Calculated properties

Ni2Cu4Zn5Ga2 [R-3m, #166] was studied in r2SCAN, where its bulk modulus B equals 136 GPa.
Within r2SCAN, Ni2P [Fm-3m] is found to have a bulk modulus B of 201 GPa.
La2Au5Ge3 [Ibam, #72] was studied in r2SCAN, where its bulk modulus B equals 107 GPa.
magnesium fluoride (MgF2) [Fd-3m, #227] was studied in r2SCAN+rVV10, where its bulk modulus B equals 40 GPa. As measured, MgF2 (rutile, P42/mnm) has a bulk modulus of 99.57 GPa (polycrystal, 298 K, isothermal, ultrasonic pulse).
ScTiFe4Ge2 [P4/mmm, #123] was studied in r2SCAN, where its bulk modulus B equals 122 GPa.
Within r2SCAN, ZrPt5Al [P4/mmm, #123] is found to have a bulk modulus B of 212 GPa.
HfNbS3 [C2/m, #12] was studied in r2SCAN, where its bulk modulus B equals 69 GPa.
Within r2SCAN, LiLaO(O2) [P21/c, #14] is found to have a bulk modulus B of 80 GPa.
Li2MgHfZrN4 [R3m, #160] was studied in r2SCAN, where its bulk modulus B equals 163 GPa.
Within r2SCAN, FeNi3 [Pmmn, #59] is found to have a bulk modulus B of 210 GPa.
copper zinc silicon selenide (Cu2ZnSiSe4) [I-4, #82] was studied in r2SCAN, where its bulk modulus B equals 71 GPa.
Within r2SCAN, VW4Bi [P4/nmm, #129] is found to have a bulk modulus B of 100 GPa.
Within r2SCAN, TiPt5Si [I4/mmm, #139] is found to have a bulk modulus B of 245 GPa.
Within r2SCAN, CuAlSi2P4 [P-42m, #111] is found to have a bulk modulus B of 103 GPa.
Within r2SCAN, Sc2Ti3Ge4 [Pnma, #62] is found to have a bulk modulus B of 116 GPa.
Within r2SCAN, Mg2Cu [P6222, #180] is found to have a bulk modulus B of 61 GPa.
CdZnIn4Se4S4 [Pm, #6] was studied in r2SCAN+rVV10, where its bulk modulus B equals 40 GPa.
HfZr3Mn4Si4 [Pm, #6] was studied in r2SCAN, where its bulk modulus B equals 130 GPa.
CuGeO3 [C2/m] was studied in r2SCAN+U+rVV10, where its bulk modulus B equals 60 GPa. As measured, CuGeO3 (Pmma) has a bulk modulus of 40 GPa.
bismuth orthoborate (BiBO3) [Cc, #9] was studied in r2SCAN, where its bulk modulus B equals 83 GPa.
Within r2SCAN, Cs2CdSnO4 [I-4] is found to have a bulk modulus B of 46 GPa.
Within r2SCAN+rVV10, YZrGe2 [Amm2, #38] is found to have a bulk modulus B of 107 GPa.
Hf2Fe3Si [P63/mmc, #194] was studied in r2SCAN, where its bulk modulus B equals 168 GPa.
Within r2SCAN, Li5Zn2N3 [R3m, #160] is found to have a bulk modulus B of 88 GPa.